DFT results

Within r2SCAN+U, Cs2CoO3 (#64) is found to have a B0 of 31 GPa. In8Al16O35(CO) (#1) was studied in DFT-r2SCAN, where its net magnetization equals 0.00 μ_B/atom. A (101)-oriented surface of WMoSi4 (#123) was studied in DFT-r2SCAN, where its surface energy equals 2.31 J/m². MgZn3Se4 (#215) was studied in r2SCAN+rVV10, where its V/N equals 23.3 Å3/atom. Within r2SCAN+U, CaCu2V2O8 (#14) is found to have a net magnetization of 0.00 μ_B/atom. Within DFT-r2SCAN, Sc3MgCu4 (#166) is found to have a rigidity modulus of 47 GPa and a tensile modulus of 120 GPa. The (100) surface of Hf6Fe16Si7 (Fm-3m) was studied in DFT-r2SCAN, where its surface energy equals 2.18 J/m². Within BEEF-vdW, on RPBE's structures, the (116) surface of Ca2Pt7AlP3 (I-4m2) is found to have a CO adsorption energy (BEEF-vdW) of -1.301 eV. A (211)-oriented surface of Hf5TaGe4 (#83) was studied in DFT-r2SCAN, where its vacuum work function equals 4.03 eV. Within DFT-r2SCAN, HfIr3 (Pm-3m) is found to have an E_form of -0.85 eV/atom. Within DFT-r2SCAN, YMgCo2Ni2 (#44) is found to have a mean energy for a set of vacant lattice sites of 1.52 eV. The (110) surface of YPt2Zn9 (I41/amd) was studied in RPBE (remark: on (110), O next to Y, H to Pt and Y), where its DFT-RPBE H2O dissociation barrier relative to the adsorbed molecule equals 0.48 eV and its RPBE transition-state energy for H2O dissociation equals -0.21 eV.